DFT results

r2SCAN meta-GGA run on cubic B3Ga3O13Zn4 in P-43n finished: net moment = 0.00 μB/atom
r2SCAN meta-GGA run on monoclinic ordered ZnZr0.9375Ti0.0625N2 in Pm finished: density = 5.63 g/cm³, energy above competing phases = 49 meV/atom, cohesive energy = 5.24 eV/atom
r2SCAN meta-GGA run on Li2NiSi in P42/mmc, (101) surface, no spin finished: surface energy = 0.97 J/m2
r2SCAN+U run on monoclinic ordered Mg0.4Zn0.6TiO3 in Cc finished: density = 4.69 g/cm³, energy above competing phases = 31 meV/atom